Calculations on orthorhombic intermetallic YCo$_{5}$Ga$_{7}$ [Imm2] with DFT (r2SCAN) yield a net moment of 0.50 μB per atom.
With DFT (r2SCAN), we obtain for CaLaPdGa [Amm2] an interband ε2 (3 eV) of 7.5 and an interband ε2 (5 eV) of 5.8.